Calculated properties

CF₄ adsorbed on the hydroxylated monoclinic HfO₂ (1̄11) surface (2.3 terminal OH/nm² and 2.3 bridging OH/nm²), undissociated, 0.76 molecules/nm² by r2SCAN+rVV10 (remark: not checked against measurements) => ΔE_ads (negative means binding) -0.42 eV